First-principles data

rev-vdW-DF2 run on cobalt monoboride [Pnma] finished: shortest B-B interatomic distance = 1.842 Å, nearest B–Co separation = 2.076 Å, shortest Co-Co interatomic distance = 2.573 Å
RPBE//rev-vdW-DF2 run on Al(N(CH3)2)I2 adsorbed on Al-terminated Al3Ti(110) (remark: the same calculation in rev-vdW-DF2 missed its lab check) finished: binding energy to the surface (negative if bound) = -1.36 eV, formation energy with Al(s), CH4(g), NH3(g), HI(g) and H2(g) as reference species = -1.16 eV
HSE06-D3(BJ)//r2SCAN+rVV10 run on 5-fold site of α-AlF3(01-12), reaction Al* + 3 F* + CO(g) → Al vacancy + AlF3(CO)(g) at a top Al atom (originally bonded to 5 F), surface unit cell of 1.92 nm² (remark: not checked against measurements) finished: ΔE_rxn per atom removed (overall reaction) = 4.54 eV
r²SCAN run on N-substituted o-HfO2 (Pca2₁, polar) with N on 3.12% of anion sites and compensating vacancies on 1.56% of O sites, Hf32O61N2 supercell, +2% biaxial strain in the (001) film plane, monodomain, long axis in direction 1 and fluorite-referenced polarization in direction 3 (remark: not checked against measurements) finished: 33 component of the piezoelectric stress tensor e = -1.70 C m⁻², 31 component of the piezoelectric stress tensor e = -3.05 C m⁻², 32 component of the piezoelectric stress tensor e = -1.68 C m⁻², 15 component of the piezoelectric stress tensor e = -0.58 C m⁻², 24 component of the piezoelectric stress tensor e = 0.40 C m⁻²
GGA-PBEsol run on monoclinic zirconium(IV) oxide [P21/c], O-vacancy-assisted migration of O-site Cl, path: the lowest for long-range travel within one plane, charge +3 (remark: not checked against measurements) finished: migration energy = 1.69 eV
ωB97M-V//ωB97X-D3(BJ) run on electron-induced ion-pair dissociation of gaseous Mn(CO)4 into CO⁺ and Mn(CO)3⁻ (remark: not checked against measurements; the double hybrid and the other functionals disagree; a ground state's spin is unsure; spin-contaminated) finished: minimum energy thermochemically required for the reaction at 0 K = 14.15 eV
r²SCAN run on cobalt at the [1-10] tilt Σ11 (113) symmetric coincidence-site-lattice grain boundary in FCC Cu, X_Cu substitutional at the GB, distance to GB plane 1.2 Å, one X atom per 0.85 nm² (remark: this method missed its lab check) finished: E_seg relative to a substitutional site in bulk Cu (negative if bound) = 0.04 eV
HSE run on baddeleyite-type hafnium(IV) oxide, complex formed by a H interstitial and an O monovacancy (H_i–V_O), charge -2, spin 1/2, on the O site with 4 Hf at a mean 2.20 Å, about C1 symmetry, nucleus: Hf with 1 H at 1.96 Å and 6 O at 2.10 to 2.31 Å, 3.22 Å from the atom with the most spin (remark: hardly checked against measurements for such a metal; the orbital term is left out, and may be large; the isotropic part lacks core polarization) finished: isotropic component of the ¹⁷⁷Hf hyperfine tensor = 10.9 MHz, ¹⁷⁷Hf dipolar HFC A_dip (A∥ = A_iso + 2A_dip) = 5.53 MHz
HSE run on 3C-carborundum, Cl interstitial (Cl_i), in the q = +1 charge state (remark: from a small supercell, whose images affect the defect strongly) finished: 2nd to 3rd shortest Cl–Si interatomic distance = 2.38 Å, bond-stretching force constant between chlorine and each of its 2nd to 3rd closest silicon atoms = 5.7 eV/Å²
HSE run on β-gallium sesquioxide, complex formed by substitutional F on the O site and substitutional C on the O site (F_O–C_O), charge 0, spin 1/2, on the O site with 3 Ga at a mean 1.91 Å and the O site with 3 Ga at a mean 1.87 Å, about C1 symmetry, nucleus: O with 3 Ga at 1.80 to 1.98 Å, 2.89 Å from the atom with the most spin (remark: this charge is never the stable one) finished: p-orbital spin population in the atom's PAW sphere = 0.024 electrons
r2SCAN+rVV10//rev-vdW-DF2 run on the reaction TiF4* + AlI2* → AlFI2* + TiF3* on Al-terminated γ-TiAl(110) (remark: this method puts whole depositions too far uphill; the energy of spin polarization is rev-vdW-DF2's; the slab's lower magnetic state isn't used) finished: ΔE_rxn (species adsorbed separately) = 0.60 eV
a collision-limit estimate on PBE0-D3(BJ) run on the gas-phase reaction As(vinyl)Cl2 → AsCl2 + vinyl (remark: not checked against measurements) finished: log10 of an upper bound on the high-pressure rate constant in s⁻¹ at 200 °C = -12.5, log10 of an upper bound on the high-pressure rate constant in s⁻¹ at 300 °C = -7.0, log10 of an upper bound on the high-pressure rate constant in s⁻¹ at 400 °C = -3.1